ωB97M-V/SMD//B3LYP-D4 predicts that H3PO4 + Ti(OH)3(OSiF3) → SiF3(OP(O)(OH)2) + Ti(OH)4 in water (undissociated species, c = 1 mol/L, pure H2O as implicit solvent only) (remark: checked against only a few measurements) has a G(products) − G(reactants) at 25 °C of 41.4 kJ mol⁻¹ and an electronic reaction energy ΔE of 45.3 kJ mol⁻¹.
r2SCAN-D4/SMD//B3LYP-D4 gives the reaction HCl + AlCl2(PH2)(H2O) → PH3 + AlCl3(H2O) in aqueous solution (undissociated species, c = 1 mol/L, pure H2O as implicit solvent only) (remark: checked against only a few measurements) a G(products) − G(reactants) at 25 °C of -114.8 kJ mol⁻¹.